Simulation summary

Calculations on InSrBa$_2$O [P4/mmm] with mBEEF yield a density of states within about 0.4 eV of the Fermi level of 0.629 states/eV per atom.
Calculations on the (100) surface of Cu2SiSeTe2 [Cmc21] (12.2 Å film) with PBEsol yield an electron affinity of 4.00 eV.
Calculations on the (101) PtRu$_2$Ti$_3$ surface [P4/mmm] (5.9 Å film) with r²SCAN yield a density of states within about 0.2 eV of the Fermi level of 0.746 states/eV per atom.
With PBEsol, we obtain for neutral antisite Cu on the Sc sublattice ($\mathrm{Cu_{Sc}}$) in InCu$_2$ScO$_4$ [R$\bar{3}$m] (32-atom cell) a largest spin moment on one atom of 0.710 μB.
Calculations on Ga substituting for S (site 3 of 8) in AsS2 [P21] (1 in 16) with OFR2 yield a net spin moment of the cell of 1 μB and a largest spin moment on one atom of 0.112 μB.
Calculations on neutral antisite Te on the Se sublattice ($\mathrm{Te_{Se}}$) (site 3 of 7) in ordered PtSe$_{1.4}$Te$_{0.6}$ [Cm] (45-atom cell) with rev-vdW-DF2 yield a density of states within about 0.4 eV of the Fermi level of 0.329 states/eV per atom.
Calculations on AuNaKAsO$_4$ [I$\bar{4}$] with r²SCAN yield a hole mass (harmonic mean over directions) of 2.849 m_e.
With PBEsol, we obtain for Y substituting for La in LaTa2N4 [Cmcm] (1 in 6) a substitution energy of -0.44 eV.
With r2SCANh, we obtain for a Ga-on-Al substitution ($\mathrm{Ga_{Al}}$) (site 2 of 3) in Al$_3$B$_2$P$_5$ [R3m] (1 in 9) a calculated widest gap near the Fermi level of 1.691 eV and a calculated gap between filled and empty levels of 1.691 eV.
Calculations on a neutral Se-site vacancy ($\mathrm{V_{Se}}$) (site 1 of 2) in ordered ZnS$_{0.5}$Se$_{0.5}$ [Pmc2$_1$] (32-atom cell, from the pure elements) with r²SCAN yield a defect formation energy of 3.61 eV.
With HSE06, we obtain for a neutral K-site vacancy ($\mathrm{V_{K}}$) in double perovskite AlLiK$_2$H$_6$ (40-atom cell, from the pure elements) (remark: doubtful: it includes the strain energy of another functional's geometry) a defect formation energy of 3.76 eV.
Calculations on a Cd-on-Zn substitution ($\mathrm{Cd_{Zn}}$) (next to 6 Ag and 4 Zn) in Zn$_5$Ag$_7$Sr [C2] (1 in 10) with r²SCAN yield a lattice constant a of 10.77 Å, a lattice constant b of 9.399 Å, a lattice constant c of 5.223 Å, a mean distance from the doped site to its 10 nearest neighbours of 2.873 Å and a change in volume per atom of 1.598 %.
Calculations on Ca2AuO2Cl [R-3m] with r²SCAN yield a volume of 18.9 Å³/atom.
Calculations on a two-dimensional structure of ordered W$_{0.2}$Mo$_{0.8}$S$_{0.8}$Se$_{1.2}$ [Cm] (1 layer) with r2SCAN+D3(BJ) yield a mean distance to the nearest neighbour of 2.449 Å, a height between the outermost atoms of 3.498 Å, a lattice constant a of 3.250 Å and a lattice constant b of 28.10 Å.
With PBEsol+DMFT, we obtain for a Ga-on-Al substitution ($\mathrm{Ga_{Al}}$) (next to 9 Al and 3 Cu) in Al$_4$CuCo [P3m1] (1 in 16) a largest lasting moment of a d shell in the paramagnet of 0.355 μB and a largest instantaneous moment of a d shell of 1.386 μB.
With LDA, we obtain for the (110) NiIr$_8$ surface [I4/mmm] (11.4 Å film) a work function of 5.88 eV.
Calculations on Ba2Pd3In [R-3m] with vdW-DF3-opt1 yield a density of states within about 0.4 eV of the Fermi level of 0.580 states/eV per atom.
With HSE06, we obtain for NiPt$_5$Fe$_4$ [P4/mmm] (remark: doubtful: it includes the strain energy of another functional's geometry) an energy of formation of -0.46 eV/atom.
Calculations on the (101) CoFe$_4$Zr$_5$ surface [P4/mmm] (9.2 Å film) with HSE06 yield a net moment of 0.61 μB/atom.
Calculations on the (100) NiRhLaSi$_2$ surface [P4/nmm] (8.2 Å film) with PBEsol yield a work function of 4.01 eV.
Calculations on a slab cut parallel to the (001) plane of Ni$_4$Rh$_3$ (about 12 Å thick ({100} on the underlying cubic axes)) with PBEsol+DMFT yield a calculated band gap of 0.00 eV.
Calculations on the (110) surface of Ti3Ni5 [P4/mmm] (6.5 Å film) with PBEsol yield a density of states within about 0.2 eV of the Fermi level of 0.815 states/eV per atom.
With HSE06, we obtain for the (110) ZnCoIrZr surface [F$\bar{4}$3m] (6.5 Å film) a calculated band gap of 0.00 eV.
With r²SCAN, we obtain for the neutral In self-interstitial ($\mathrm{In_{i}}$) in In$_3$NiPt$_2$La$_3$ [P31m] (27-atom cell) (remark: doubtful: the average over energy may be far from the value at the Fermi level itself, and can even change the other way) a density of states within about 0.4 eV of the Fermi level of 0.545 states/eV per atom.